rVV10 run on KRuS3 in R-3m (remark: doubtful: the cells may differ in a second way, such as a distortion that only some of them made, so their differences needn't come from the stated change) finished: reflectance (589 nm) = 33.20 %, optical constant n at 589 nm = 2.538, k (589 nm) = 1.637, optical constant n at 193 nm = 1.752, k (193 nm) = 1.135
SCAN run on SnSe in I4/mmm finished: reflectance (589 nm) = 54.09 %, k (589 nm) = 2.960, optical constant n at 193 nm = 1.184, k (193 nm) = 1.314 [experimental value: SnSe (Pnma): refractive index = 3.8 (at 589 nm)]
mTASK run on La2Ag3AlSn4 in P-4m2 finished: reflectance (589 nm) = 52.35 %, optical constant n at 589 nm = 3.490, k (589 nm) = 3.023, optical constant n at 193 nm = 1.100, k (193 nm) = 1.966
GGA-PBEsol run on Ga4N3P in R3m finished: reflectance (589 nm) = 21.08 %, optical constant n at 589 nm = 2.696, k (589 nm) = 0.072, optical constant n at 193 nm = 2.260, k (193 nm) = 2.307